compound	symmetry	method	result
SrCa4Sn15	P4/mmm	DFT-r2SCAN	calculated bandgap energy 0.00 eV
Ba2Se3S	P1	r²SCAN+rVV10	cell volume per atom 32.1 Å³ per atom
Cs2PbIBrCl2	I4mm	r²SCAN+rVV10	average QTAIM atomic volume of Cs 41.2 Å^3; average QTAIM atomic volume of Pb 23.3 Å^3; average QTAIM atomic volume of I 59.5 Å^3; average QTAIM atomic volume of Br 48.8 Å^3; average QTAIM atomic volume of Cl 33.1 Å^3
CaScAuSn	F-43m	DFT-r2SCAN	5p-projected electron count per Sn site in the occupied bands 3.7; occupied Sn 5p band centre relative to E_F -2.45 eV